DSH run on Ga2InP3 (space group Cmc2_1), +2.4% biaxial strain in (100), no Poisson relaxation finished: theoretical lowest direct bandgap = 1.833 eV
PBEsol run on CaBa2S3 (space group Immm) finished: theoretical lowest direct bandgap = 2.091 eV
r²SCAN run on CsY2TlS4 (space group P-6m2) finished: theoretical lowest direct bandgap = 3.038 eV
r²SCAN run on SnSi7 (space group Amm2) finished: theoretical lowest direct bandgap = 0.526 eV